HSE06 run on monoclinic Ba₂Si₃O₈ (P2₁, No. 4), Cl_O, position 2a, x/a = 0.5, y/b = 0.36, z/c = 0.71 finished: transition level above valence band (+1/-1) = 3.59 eV, transition level below conduction band (+1/-1) = 2.69 eV
HSE06 run on rhombohedral Y₃IrO₆ (R3̄, No. 148), Oᵢ (remark: further charges may be stable) finished: transition level above valence band (0/-1) = 0.94 eV, transition level below conduction band (0/-1) = 2.91 eV, transition level above valence band (-1/-2) = 1.01 eV, transition level below conduction band (-1/-2) = 2.85 eV
HSE06 run on zinc blende GaSb, Vac_Sb (remark: v_Sb(-1) can rearrange into a lower defect; v_Sb can rearrange into a lower defect) finished: transition level above valence band (+1/-1) = 0.40 eV, transition level below conduction band (+1/-1) = 0.36 eV
PBE0 run on zincite (ZnO), Sn_Zn-F_O complex finished: transition level above valence band (+3/+1) = 1.79 eV